Calculated properties

Crystal & Symmetry & Case & Functional & Remark & Hf-rich equilibrium activation enthalpy of diffusion via V_Hf, with its most stable site as the zero of energy [eV] & Activation energy for Hf-vacancy-mediated diffusion at equilibrium under B-rich conditions, referenced to the most stable site [eV] \\
\hline
HfB2 (hafnium boride) & P6/mmm & dissolved Ru, element-rich limits at μi = μi(pure element) or where a vacancy formation energy reaches zero, other compounds neglected & optB86b-vdW on r2SCAN geometries & the same calculation in r2SCAN missed its lab check; may not be converged with the cell's size; this route is in doubt & 9.57 & 6.44 \\